[SevenNet-l3i5 (machine-learned potential)] rhombohedral CaSnC2O6 (R-3, no. 148), +3% biaxial strain parallel to (0001), zero out-of-plane strain: energy relative to the unstrained cell = 12.16 meV/atom, mean in-plane stress, positive in tension = 4.531 GPa